At the HISS level, a H_i-V_Zn pair in wurtzite zinc oxide [P63mc, no. 186] (spin-polarized, total moment 1 μB at charge state 0 and 0 μB at charge state -1) (remark: such values missed their lab check) shows a photon energy of vertical emission on electron capture at charge 0, if radiative of 1.18 eV, a vertical absorption energy for exciting an electron from the defect at charge -1 to the conduction band of 3.21 eV, an E_em for hole capture at q = -1 (vertical, if radiative) of 0.25 eV and a Franck-Condon photoionization energy for hole release from charge 0 of 2.28 eV.
At the r2SCAN level, a Sn_Zr center in monoclinic zirconia [P21/c, no. 14] (spin-polarized, total moment 0 μB at charge state 0 and 1 μB at charge state -1) (remark: one charge is never the lowest (negative U); the host also self-traps holes; such energies were too low in their lab check) shows an E_em for hole capture at q = -1 (vertical, if radiative) of 2.85 eV.
At the HSE06 level, a V_Al-Zn_Al pair in wurtzite aluminum nitride [P63mc, no. 186] (net magnetization 2 μB (q = -2), 1 μB (q = -3), metastable geometry for q = -3) (remark: the pair isn't bound at some charges; such energies were too low in their lab check) shows a photon energy of vertical emission on electron capture at charge -2, if radiative of 1.86 eV, a vertical absorption energy for exciting an electron from the defect at charge -3 to the conduction band of 3.33 eV, an E_em for hole capture at q = -3 (vertical, if radiative) of 2.26 eV and a Franck-Condon photoionization energy for hole release from charge -2 of 3.74 eV.
At the r2SCAN level, a Mg_Si-B_Si pair in 4H-silicon carbide [P63mc, no. 186] (both on k sites of Si, spin moment 2 μB in charge state +1 and 3 μB in charge state 0) (remark: the spin is unsure; a lower electronic state was found; one charge would lose its carrier to a band; such energies were too low in their lab check) shows a photon energy of vertical emission on electron capture at charge +1, if radiative of 2.20 eV and a Franck-Condon photoionization energy for hole release from charge +1 of 0.40 eV.
According to HSE06, a V_C-Sn_C pair in cubic diamond (carbon) (spin-polarized, total moment 2 μB at charge state 0 and 1 μB at charge state -1) (remark: such energies were too low in their lab check) has a photon energy of vertical emission on electron capture at charge 0, if radiative of 2.97 eV, a vertical absorption energy for exciting an electron from the defect at charge -1 to the conduction band of 3.05 eV, an E_em for hole capture at q = -1 (vertical, if radiative) of 2.24 eV and a Franck-Condon photoionization energy for hole release from charge 0 of 2.32 eV.
According to r2SCAN, a Pt_Si-Ge_Si pair in c-silicon (spin-polarized, total moment 1 μB at charge state +1 and 0 μB at charge state 0) (remark: the spin is unsure; the pair isn't bound at some charges; such energies were too low in their lab check) has a photon energy of vertical emission on electron capture at charge +1, if radiative of 0.38 eV, a vertical absorption energy for exciting an electron from the defect at charge 0 to the conduction band of 0.64 eV, an E_em for hole capture at q = 0 (vertical, if radiative) of 0.13 eV and a Franck-Condon photoionization energy for hole release from charge +1 of 0.39 eV.
At the DD-r²SCAN level, Al on Hf's site in HfZrO4 [Pc] (net spin 1 μB at charge 0 and 0 μB at charge -1) (remark: the same atoms are lower as another defect; such values missed their lab check) shows a photon energy of vertical emission on electron capture at charge 0, if radiative of 3.30 eV and a vertical absorption energy for exciting an electron from the defect at charge -1 to the conduction band of 6.20 eV.
According to HISS, a Hf_La center in hexagonal lanthanum oxide [P-3m1, no. 164] (net magnetization 1 μB (q = 0), 0 μB (q = -1), metastable geometry for q = 0) (remark: one charge is never the lowest (negative U); the host also self-traps holes; such values missed their lab check) has an E_em for hole capture at q = -1 (vertical, if radiative) of 4.62 eV.
At the DD-r²SCAN level, a V_Ga-N_O pair in β-gallium oxide (mean bond lengths 1.84 Å to the 4 O neighbours of the Ga site and 1.87 Å to the 3 Ga neighbours of the O site, net magnetization 0 μB at charge +2 and 1 μB at charge +1) (remark: one charge is never the lowest (negative U); the same atoms are lower as another defect; it has rearranged away from the named sites; such values missed their lab check) shows a photon energy of vertical emission on electron capture at charge +2, if radiative of 0.62 eV and a vertical absorption energy for exciting an electron from the defect at charge +1 to the conduction band of 4.10 eV.
According to HSE06, a Sn_In-N_O pair in InGaZnO4 (IGZO) [P2/m, no. 10] (cation-ordered cell, In site with 6 O neighbours (mean In–O 2.19 Å), O site with 1 Ga + 3 In neighbours (mean 2.15 Å), total moment 1 μB at q = +1 and 0 μB at q = 0) (remark: the pair isn't bound at some charges; such energies were too low in their lab check) has a photon energy of vertical emission on electron capture at charge +1, if radiative of 0.96 eV, a vertical absorption energy for exciting an electron from the defect at charge 0 to the conduction band of 3.00 eV and a Franck-Condon photoionization energy for hole release from charge +1 of 2.06 eV.
According to r2SCAN, F on O's site next to a vacancy of In in bixbyite In2O3 [Ia-3] (on the In site with 6 O neighbours at a mean 2.19 Å, net spin 1 μB at charge +1 and 0 μB at charge 0) (remark: one charge is never the lowest (negative U); a lower electronic state was found; the host also self-traps holes; such energies were too low in their lab check) has an E_em for hole capture at q = 0 (vertical, if radiative) of 0.07 eV.
According to HSE06, a Pt_Ti center in rutile titanium dioxide [P42/mnm, no. 136] (spin-polarized, total moment 0 μB at charge state 0 and 1 μB at charge state -1) (remark: depends on the cell's size; the host also self-traps holes; such energies were too low in their lab check) has an E_em for hole capture at q = -1 (vertical, if radiative) of 2.06 eV.
According to HISS, a Mn_B center in zinc-blende boron arsenide (spin-polarized, total moment 4 μB at charge state 0 and 5 μB at charge state -1) (remark: such values missed their lab check) has a photon energy of vertical emission on electron capture at charge 0, if radiative of 1.53 eV, a vertical absorption energy for exciting an electron from the defect at charge -1 to the conduction band of 1.74 eV, an E_em for hole capture at q = -1 (vertical, if radiative) of 0.41 eV and a Franck-Condon photoionization energy for hole release from charge 0 of 0.62 eV.
At the HSE06 level, a H_i-O_As pair in zinc-blende gallium arsenide [F-43m, no. 216] (net magnetization 1 μB (q = +1), 0 μB (q = 0), metastable geometry for q = 0) (remark: one charge is never the lowest (negative U); it has rearranged away from the named sites; such energies were too low in their lab check) shows a photon energy of vertical emission on electron capture at charge +1, if radiative of 0.26 eV and a Franck-Condon photoionization energy for hole release from charge +1 of 1.09 eV.
At the r2SCAN level, a Hf_Si-F_O pair in α-quartz silica (net magnetization 1 μB (q = 0), 0 μB (q = -1), metastable geometry for q = -1) (remark: it has rearranged away from the named sites; one charge is never the lowest (negative U); such energies were too low in their lab check) shows a photon energy of vertical emission on electron capture at charge 0, if radiative of 0.81 eV, a vertical absorption energy for exciting an electron from the defect at charge -1 to the conduction band of 4.46 eV, an E_em for hole capture at q = -1 (vertical, if radiative) of 2.14 eV and a Franck-Condon photoionization energy for hole release from charge 0 of 5.80 eV.
According to HISS, a Mg_B center in c-boron nitride (spin-polarized, total moment 2 μB at charge state +1 and 1 μB at charge state 0) (remark: such values missed their lab check) has a photon energy of vertical emission on electron capture at charge +1, if radiative of 5.88 eV and a Franck-Condon photoionization energy for hole release from charge +1 of 0.77 eV.